Simulation summary

- P on Si's site with added H near the interface of HfO2/SiO2 on Si(001), 2.1 Å into the Si from interface 1, the upper (001) face of Si against SiO2: TASK (remark: one site in one model; one charge is only metastable; includes a wider rearrangement of the stack; the same calculation in HSE06 missed its lab check) thermodynamic transition level ε(+2/+1) relative to the Si valence band maximum 1.28 eV, thermodynamic transition level ε(+2/0) relative to the Si valence band maximum -0.44 eV, thermodynamic transition level ε(+1/0) relative to the Si valence band maximum -2.16 eV
- an N dangling bond (backed by two Si) with S in place of the N near the interface of Si2N2O on Si(001), 0.4 Å into the amorphous Si2N2O from interface 1: DFT-r2SCAN (remark: one site in one model; a metastable level in HSE06; the defect moves or rebonds away from this site; a nearby site is lower; a lower state of another sort isn't counted; includes a wider rearrangement of the stack; its depth differs with its charge; the same calculation in HSE06 missed its lab check) thermodynamic transition level ε(+2/+1) relative to the Si valence band maximum 0.41 eV
- H_i close to the Si(111)–Si3N4 boundary, 2.4 Å into the Si from interface 1, bonded to 1 Si at charge +1, bonded to 1 Si at charge -1: TASK (remark: one site in one model; one charge is only metastable; the same calculation in HSE06 missed its lab check) thermodynamic transition level ε(+1/0) relative to the Si valence band maximum 1.38 eV, thermodynamic transition level ε(+1/-1) relative to the Si valence band maximum 1.08 eV
- interstitial H near the interface of SiO2 on Si(110), 1.3 Å into the amorphous SiO2 from interface 1, bonded to 2 Si at charge +1, bonded to 1 Si at charge -1: HISS (remark: one site in one model; a metastable level in HSE06; its rebonding leaves an atom further out short of a bond; its depth differs with its charge; the same calculation in HSE06 missed its lab check) thermodynamic transition level ε(+1/0) relative to the Si valence band maximum 1.19 eV
- an O vacancy with added 2 H near the interface of HfO2 on Si(001), 1.1 Å into the amorphous HfO2 from interface 1, the upper (001) face of Si against HfO2: DFT-r2SCAN (remark: one site in one model; the same calculation in HSE06 missed its lab check) thermodynamic transition level ε(+2/0) relative to the Si valence band maximum 0.66 eV